[r2SCAN+rVV10] ordered Cs0.5Rb1.5KBi in P3m1: average QTAIM atomic volume of Cs = 46.9 Å³, average QTAIM atomic volume of Rb = 36.6 Å³, average QTAIM atomic volume of K = 28.6 Å³, average QTAIM atomic volume of Bi = 84.1 Å³
[r²SCAN] HfZn3 in P63/mmc: average QTAIM atomic volume of Hf = 14.9 Å³, average QTAIM atomic volume of Zn = 15.9 Å³
[r2SCAN+rVV10] TlGaCl5 in P-1: average QTAIM atomic volume of Tl = 25.8 Å³, average QTAIM atomic volume of Ga = 10.9 Å³, average QTAIM atomic volume of Cl = 32.1 Å³
[r²SCAN] Rb2TbGaSi4O12 in C2/c: average QTAIM atomic volume of Rb = 26.7 Å³, average QTAIM atomic volume of Tb = 14.1 Å³, average QTAIM atomic volume of Ga = 8.6 Å³, average QTAIM atomic volume of Si = 2.8 Å³, average QTAIM atomic volume of O = 17.4 Å³
[r2SCAN+U+rVV10] ordered TiI1.5Cl0.5 in Pmn21: average QTAIM atomic volume of Ti = 13.4 Å³, average QTAIM atomic volume of I = 44.6 Å³, average QTAIM atomic volume of Cl = 32.5 Å³
[r²SCAN] α-Zn2P2O7: average QTAIM atomic volume of Zn = 9.5 Å³, average QTAIM atomic volume of P = 2.7 Å³, average QTAIM atomic volume of O = 13.9 Å³
[r²SCAN] MoRhP in Pnma: average QTAIM atomic volume of Mo = 13.5 Å³, average QTAIM atomic volume of Rh = 14.3 Å³, average QTAIM atomic volume of P = 12.8 Å³
[r²SCAN] SrNb2F11 in Ibam: average QTAIM atomic volume of Sr = 16.3 Å³, average QTAIM atomic volume of Nb = 9.4 Å³, average QTAIM atomic volume of F = 14.8 Å³
[r²SCAN] LaIn3 in Pm-3m: average QTAIM atomic volume of La = 23.8 Å³, average QTAIM atomic volume of In = 28.2 Å³
[r²SCAN] BaPd2Si in P63/mmc: average QTAIM atomic volume of Ba = 27.9 Å³, average QTAIM atomic volume of Pd = 21.9 Å³, average QTAIM atomic volume of Si = 19.3 Å³
[r2SCAN+U] Ba3Fe2ZrO9 in P-3m1: average QTAIM atomic volume of Ba = 20.7 Å³, average QTAIM atomic volume of Fe = 7.2 Å³, average QTAIM atomic volume of Zr = 9.8 Å³, average QTAIM atomic volume of O = 12.4 Å³
[r2SCAN+rVV10] Cs2(SH)I in P21/m: average QTAIM atomic volume of Cs = 37.9 Å³, average QTAIM atomic volume of H = 7.0 Å³, average QTAIM atomic volume of S = 37.3 Å³, average QTAIM atomic volume of I = 51.0 Å³
[r²SCAN] VCoP2 in Pmc21: average QTAIM atomic volume of V = 9.1 Å³, average QTAIM atomic volume of Co = 9.9 Å³, average QTAIM atomic volume of P = 15.2 Å³
[r2SCAN+rVV10] CsNaPdBi2 in Cmcm: average QTAIM atomic volume of Cs = 38.1 Å³, average QTAIM atomic volume of Na = 11.3 Å³, average QTAIM atomic volume of Pd = 25.4 Å³, average QTAIM atomic volume of Bi = 45.1 Å³
[r²SCAN] MgZrCu3 in Cmcm: average QTAIM atomic volume of Mg = 6.6 Å³, average QTAIM atomic volume of Zr = 14.5 Å³, average QTAIM atomic volume of Cu = 18.6 Å³
[r²SCAN] KH2PO2 in C2/c: average QTAIM atomic volume of K = 19.8 Å³, average QTAIM atomic volume of H = 10.6 Å³, average QTAIM atomic volume of P = 4.9 Å³, average QTAIM atomic volume of O = 19.3 Å³
[r2SCAN+rVV10] Ba3Ta2Se8 in P2: average QTAIM atomic volume of Ba = 27.3 Å³, average QTAIM atomic volume of Ta = 13.3 Å³, average QTAIM atomic volume of Se = 32.2 Å³
[r2SCAN+rVV10] Tl2PuTe3 in C2/m: average QTAIM atomic volume of Tl = 31.4 Å³, average QTAIM atomic volume of Pu = 22.8 Å³, average QTAIM atomic volume of Te = 41.8 Å³
[r²SCAN] YRh6Sb4 in P-6m2: average QTAIM atomic volume of Y = 15.8 Å³, average QTAIM atomic volume of Rh = 18.0 Å³, average QTAIM atomic volume of Sb = 18.7 Å³
[r²SCAN] Ba2LaAuO6 in Fm-3m: average QTAIM atomic volume of Ba = 24.0 Å³, average QTAIM atomic volume of La = 16.8 Å³, average QTAIM atomic volume of Au = 11.7 Å³, average QTAIM atomic volume of O = 13.8 Å³
[r²SCAN] LuAuIn in P-62m: average QTAIM atomic volume of Lu = 15.5 Å³, average QTAIM atomic volume of Au = 27.8 Å³, average QTAIM atomic volume of In = 22.0 Å³
[r²SCAN] NiTi4S8 in R-3m: average QTAIM atomic volume of Ni = 10.9 Å³, average QTAIM atomic volume of Ti = 8.9 Å³, average QTAIM atomic volume of S = 24.1 Å³
[r²SCAN] DyPt3B in P4mm: average QTAIM atomic volume of Dy = 14.4 Å³, average QTAIM atomic volume of Pt = 19.3 Å³, average QTAIM atomic volume of B = 6.5 Å³
[r²SCAN] CaPdCuP2 in I-4m2: average QTAIM atomic volume of Ca = 12.7 Å³, average QTAIM atomic volume of Pd = 17.8 Å³, average QTAIM atomic volume of Cu = 12.7 Å³, average QTAIM atomic volume of P = 18.5 Å³
[r2SCAN+rVV10] Tl3Sc2SbSe6 in C2/m: average QTAIM atomic volume of Tl = 29.5 Å³, average QTAIM atomic volume of Sc = 11.1 Å³, average QTAIM atomic volume of Sb = 21.4 Å³, average QTAIM atomic volume of Se = 31.1 Å³
[r2SCAN+rVV10] Ba6As3O in Cmc21: average QTAIM atomic volume of Ba = 33.8 Å³, average QTAIM atomic volume of As = 51.3 Å³, average QTAIM atomic volume of O = 21.3 Å³
[r²SCAN] CaAg4Si2 in Cmmm: average QTAIM atomic volume of Ca = 13.8 Å³, average QTAIM atomic volume of Ag = 19.4 Å³, average QTAIM atomic volume of Si = 19.3 Å³
[r²SCAN] Y5Te in P4/mmm: average QTAIM atomic volume of Y = 28.3 Å³, average QTAIM atomic volume of Te = 37.4 Å³
[r²SCAN] Bi6HgO4(AsO4)4 in P-1: average QTAIM atomic volume of Bi = 18.7 Å³, average QTAIM atomic volume of Hg = 18.1 Å³, average QTAIM atomic volume of As = 7.7 Å³, average QTAIM atomic volume of O = 14.4 Å³
[r²SCAN] ordered CaGa2.5Al1.5 in P-4m2: average QTAIM atomic volume of Ca = 15.0 Å³, average QTAIM atomic volume of Ga = 23.6 Å³, average QTAIM atomic volume of Al = 18.3 Å³
[r²SCAN] TaCoGa in P-62m: average QTAIM atomic volume of Ta = 14.4 Å³, average QTAIM atomic volume of Co = 13.8 Å³, average QTAIM atomic volume of Ga = 13.8 Å³
[r²SCAN] CaBiTaO6 in P-31c: average QTAIM atomic volume of Ca = 12.7 Å³, average QTAIM atomic volume of Bi = 12.7 Å³, average QTAIM atomic volume of Ta = 9.1 Å³, average QTAIM atomic volume of O = 15.4 Å³